Simulation summary

| Compound | Space group | System | Functional | Result |
|---|---|---|---|---|
| C2SiTa | P3m1, #156 | - | LAK | D(E) averaged from about 0.4 eV below to about 0.4 eV above E_F 0.266 states/eV per atom |
| K2O7Zn6 | P42/mnm, #136 | +1.5% (100) biaxial strain | HSE06 | calculated band gap 2.49 eV |